DFT results

Y on Hf's site near the interface of monoclinic HfO2(001) on amorphous SiO2, 0.9 Å into monoclinic HfO2 from interface 2, site bonded to 7 O by hybrid DFT (HSE06) (remark: one site in one model; this method missed its lab check) -> isotropic O-17 hyperfine coupling of the atom with the most spin (charge state 0) -44.9 MHz
amorphous In-Ga-Zn-O (In:Ga:Zn = 3:1:1), O atom (bonded to 3 In; 3.45 Å from the defect) at an O vacancy (charge +2; the missing O was bonded to 4 In; nearest metals In at 2.3 Å, In at 2.4 Å, In at 2.5 Å, In at 2.6 Å and In at 3.6 Å) by HSE06 on r²SCAN geometries (remark: such values missed their lab check; a learned potential made the glass) -> quadrupole coupling C_Q of ¹⁷O 4.70 MHz
monoclinic ZrO2 (space group P21/c), S on O's site, in its lowest form at each charge by hybrid DFT (HSE06) (remark: not checked against measurements) -> relaxation volume (charge 0) 3.6 Å³, slope of the formation energy with tensile biaxial strain in the (001) plane (charge 0) -280 meV/%, slope of the formation energy with tensile strain under uniaxial stress along [100] (charge 0) -2 meV/%
Cl on O's site in amorphous InGaZnO4 (cooled at 270 K/ps), at an O site originally bonded to Ga at 1.87 Å, Zn at 2.03 Å, Zn at 2.05 Å, In at 2.26 Å by DFT (r2SCAN) (remark: a learned potential made the glass; not checked against measurements; one site in one model; includes a lasting rearrangement of the glass) -> reaction energy of filling the O vacancy (negative if favourable) (from ½Cl2, charge 0 when empty and +1 when filled, Fermi level at the conduction band minimum) -2.74 eV, reaction energy of filling the O vacancy (negative if favourable) (from ½Cl2, charge +2 when empty and +1 when filled, Fermi level at the conduction band minimum) -1.71 eV
GaAs (space group F-43m), arsenic recoil atom, PKA bonded to 4 Ga, 144-atom supercell, T = 0 K, recoil about 3° off [111] and 68° from the direction to a bonded neighbor, impact parameter 2.1 Å with the Ga atom 4.2 Å ahead by r²SCAN molecular dynamics (remark: not checked against measurements) -> energy stored in the relaxed damage (after a recoil of 11.9 eV) 6.80 eV
GaN (space group P63mc), Ni on Ga's site at the threading edge (a-type) dislocation, Burgers vector 1/3⟨11-20⟩, line along [0001], glide plane (1-100), core structure: 5/7 ring, one defect per 10.4 Å of line by HSE06 on r²SCAN geometries (remark: the same calculation in r2SCAN missed its lab check in Si) -> binding energy to the dislocation (positive if they attract, Fermi level 51% of the way up the gap, charge +1 at the core and 0 in the bulk) 2.08 eV, binding energy to the dislocation (positive if they attract, charge 0) 2.03 eV
C(ads) on the Rh (100) facet, 1.7 C/nm², most stable site by rev-vdW-DF2 (remark: this method missed its lab check on pure metals) -> adsorption energy (C taken from gaseous CH4 minus 2 H2, negative if exothermic) 0.59 eV
unsupported (011) nanosheet comprising 8 cationic layers of orthorhombic Pca21-Hf0.5Zr0.5O2, alternating hafnium and zirconium planes, polar c axis, lattice relaxed in the film plane, areas taken as cut, both faces bare and named by the polarization as cut by r²SCAN+rVV10 (remark: not checked against measurements; the film left that phase as it relaxed, and what it became depends on the search) -> mean cation Bader charge in cation layer 7 (counted from the polarization's positive face) 2.63 e, mean cation Bader charge in cation layer 8 (counted from the polarization's positive face) 2.62 e